First-principles data

At the LAK on r2SCAN geometries level, an O atom (bonded to 1 Ga and 2 Zn; 3.56 Å from the defect) at interstitial H (charge -1; as H on metal; nearest metals Zn at 1.6 Å, Zn at 1.8 Å, Zn at 3.3 Å, Ga at 3.4 Å and Ga at 3.7 Å) in amorphous InGaZnO4 of low density (5.24 g/cm³) (remark: such values missed their lab check; a learned potential made the glass; usually not the lowest form at this charge; the sign means little, as η is near 1) shows a ¹⁷O quadrupole coupling C_Q (eQV_zz/h) of 3.75 MHz.